{"formula": "amorphous InGaZnO4", "case": "Ga atom (bonded to 4 O; 3.99 Å from the defect) (the lower in shift of 2 such) at an O vacancy (charge 0; the missing O was bonded to 1 In, 1 Ga and 2 Zn; nearest metals Ga at 1.8 Å, In at 2.3 Å, Zn at 2.5 Å, Zn at 2.5 Å and Zn at 3.2 Å)", "xc": "DFT-r2SCAN", "remark": "not checked against measurements; a learned potential made the glass; with the core hole its sign may differ", "initial-state Ga 1s binding-energy shift (relative to its element's mean in the defect-free film) [eV]": -0.34, "initial-state Ga 1s binding-energy shift (relative to the same atom without the defect) [eV]": 0.14}